First-principles data

| formula | space group | theory | mean linear thermal expansion at 300 K by r2SCAN+U [10⁻⁶/K] | mean linear thermal expansion from 300 to 1000 K by r2SCAN+U [10⁻⁶/K] | mean Grüneisen parameter at 300 K by r2SCAN+U | thermal pressure coefficient at 300 K by r2SCAN+U [MPa/K] |
|---|---|---|---|---|---|---|
| Pb2MoO4 | P-421c | r²SCAN+U, quasi-harmonic to first order | 6.7 | 7.7 | 0.42 | 0.84 |
| rhombohedral Mg15CoO16 | R-3m, No. 166 | r²SCAN+U, quasi-harmonic to first order | 10.9 | 13.1 | 1.60 | 5.29 |